First-principles data

3C-SiC (F-43m), Co on Si's site, charge +1
functional: r²SCAN
Co–C distance to the 4 nearest C neighbors: 1.88 Å
force constant k of the Co–C stretch (4 nearest C atoms): 8.7 eV/Å²